Simulation summary

TaFe3Ir4Sb4 (P-43m)
functional: r2SCAN
largest atomic moment: 3.46 μB
magnetisation: 0.00 T
size of the spin polarisation at Fermi level: 0.00 %
lead of parallel spins over the best other order: -13 meV per magnetic atom

HfCrNSe2 (P-1)
functional: r2SCAN+rVV10
remark: the magnetic order is undecided
largest atomic moment: 2.90 μB
magnetisation: 0.41 T
lead of parallel spins over the best other order: 0.0 meV per magnetic atom

CuNiGaS3 (C2221)
functional: r2SCAN
largest atomic moment: 1.24 μB
magnetisation: 0.00 T
lead of parallel spins over the best other order: -28 meV per magnetic atom

titanium tungsten oxide TiW2O7 (Imm2)
functional: r2SCAN+U+rVV10
largest atomic moment: 0.64 μB
magnetisation: 0.17 T
size of the spin polarisation at Fermi level: 74 %
lead of parallel spins over the best other order: 9 meV per magnetic atom

aluminum titanium sulfide AlTiS3 (I4_1/amd)
functional: r2SCAN+rVV10
remark: the magnetic order is undecided
largest atomic moment: 0.70 μB
magnetisation: 0.00 T
size of the spin polarisation at Fermi level: 0.00 %
lead of parallel spins over the best other order: -4 meV per magnetic atom

chromium molybdenum fluoride CrMoF7 (P-1)
functional: r2SCAN+U+rVV10
remark: the magnetic order is undecided
largest atomic moment: 2.40 μB
magnetisation: 0.00 T
lead of parallel spins over the best other order: -4 meV per magnetic atom

MnAlO2(BO3) (P-1)
functional: r2SCAN+U
remark: the magnetic order is undecided
largest atomic moment: 2.54 μB
magnetisation: 0.00 T
lead of parallel spins over the best other order: -20 meV per magnetic atom

GdZn3O4 (P21/m)
functional: r2SCAN
remark: the magnetic order is undecided
largest atomic moment: 6.82 μB
magnetisation: 0.00 T
size of the spin polarisation at Fermi level: 0.00 %
lead of parallel spins over the best other order: -5 meV per magnetic atom

manganese hafnium tantalum nitride MnHf2TaN5 (C2/m)
functional: r2SCAN
largest atomic moment: 3.48 μB
magnetisation: 0.00 T
size of the spin polarisation at Fermi level: 0.00 %
lead of parallel spins over the best other order: -86 meV per magnetic atom

Co5Al4Si (P4/mmm)
functional: r2SCAN
remark: the magnetic order is undecided
largest atomic moment: 0.73 μB
magnetisation: 0.18 T
size of the spin polarisation at Fermi level: 60 %
lead of parallel spins over the best other order: 1 meV per magnetic atom

WAsO4 (Pmm2)
functional: r2SCAN+rVV10
largest atomic moment: 0.05 μB
magnetisation: 0.04 T
size of the spin polarisation at Fermi level: 28 %

niobium cobalt germanide Nb5Co4Ge (C2/m)
functional: r2SCAN
largest atomic moment: 1.66 μB
magnetisation: 0.05 T
size of the spin polarisation at Fermi level: 5 %

lanthanum molybdenum sulfide La3MoS6 (P2_1/c)
functional: r2SCAN+rVV10
largest atomic moment: 1.51 μB
magnetisation: 0.00 T
lead of parallel spins over the best other order: -135 meV per magnetic atom

Li-Fe-Co compound LiFeCo2 (P4/mmm)
functional: r2SCAN
largest atomic moment: 2.93 μB
magnetisation: 1.60 T
size of the spin polarisation at Fermi level: 61 %
lead of parallel spins over the best other order: 112 meV per magnetic atom

ZnCo2HfO6 (C2/m)
functional: r2SCAN+U
largest atomic moment: 2.73 μB
magnetisation: 0.00 T
lead of parallel spins over the best other order: -143 meV per magnetic atom

Zr2Ta8Mn9 (I4/mmm)
functional: r2SCAN
largest atomic moment: 3.22 μB
magnetisation: 0.00 T
size of the spin polarisation at Fermi level: 0.00 %
lead of parallel spins over the best other order: -24 meV per magnetic atom